Calculated properties

Formula & Space group & Case & Method & Remark & net spin within the atom's Voronoi cell [electrons] \\
\hline
o-HfO₂ & Pca2₁, orthorhombic & Mg-Si pair (Mg_Hf–Si_Hf), charge -1, spin 1/2, about C1 symmetry, nucleus: Hf with 7 O at 2.03 to 2.44 Å, 2.44 Å from the atom with the most spin & DD-PBE0 on HSE06 geometries & this charge is never the stable one; the electron may be partly the host's own & -0.004 \\
Si-I & - & In-Cr pair (In_Si–Crᵢ), charge 0, spin 5/2, about C3v symmetry, nucleus: Si with 4 Si at 2.35 to 2.36 Å, 4.52 Å from the atom with the most spin, mean of 3 alike & DD-PBE0 on HSE06 geometries & - & 0.011 \\
4H-SiC & - & Ga-Ga pair (Ga_Si–Ga_Si), 4H polytype, charge -1, spin 1/2, on the hexagonal site of Si and the hexagonal site of Si, about Cs symmetry, nucleus: C with 2 Si at 1.82 to 1.83 Å and 2 Ga at 2.01 to 2.03 Å, with the most spin & r²SCAN on HSE06 geometries & - & 0.300 \\